## Mo3Al [Pm-3n], dissolved Li, rich limits set by the pure elements or spontaneous vacancies, ignoring other compounds
PBEsol on r2SCAN geometries results
remark: the same calculation in r2SCAN missed its lab check; this route is in doubt
activation energy for Mo-vacancy-mediated diffusion at equilibrium under Mo-rich conditions, referenced to the most stable site: 6.75 eV
equilibrium activation energy Q for diffusion via Mo vacancies in the Al-rich limit, measured from its lowest-energy site: 5.68 eV

## MoN [Pnma], Mg impurity, chemical potentials bounded by the elemental phases or spontaneous vacancy formation, competing compounds not considered
optB86b-vdW on r2SCAN geometries results
remark: the same calculation in r2SCAN missed its lab check; the perfect host can distort, which makes this less sure; this route is in doubt
activation energy for Mo-vacancy-mediated diffusion at equilibrium under Mo-rich conditions, referenced to the most stable site: 3.86 eV
equilibrium activation energy Q for diffusion via Mo vacancies in the N-rich limit, measured from its lowest-energy site: 2.79 eV